When LiZr3Se6 (P-3m1, #164) is calculated with r²SCAN+rVV10, the mean atoms-in-molecules (AIM) charge on Li is 0.89 e, the mean atoms-in-molecules (AIM) charge on Zr is 1.95 e and the mean atoms-in-molecules (AIM) charge on Se is -1.12 e.

When ordered Mg0.4Zn0.6 (Fdd2, #43) is calculated with r2SCAN, the mean atoms-in-molecules (AIM) charge on Mg is 1.51 e and the mean atoms-in-molecules (AIM) charge on Zn is -1.01 e.

We ran r²SCAN+rVV10 on C28H22Cl4O4 (P-1, #2) and found that its mean atoms-in-molecules (AIM) charge on C is 0.12 e, its mean atoms-in-molecules (AIM) charge on H is 0.10 e, its mean atoms-in-molecules (AIM) charge on O is -1.21 e and its mean atoms-in-molecules (AIM) charge on Cl is -0.23 e.

We ran r2SCAN on Zr5S8 (R-3m, #166) and found that its mean atoms-in-molecules (AIM) charge on Zr is 1.99 e and its mean atoms-in-molecules (AIM) charge on S is -1.25 e.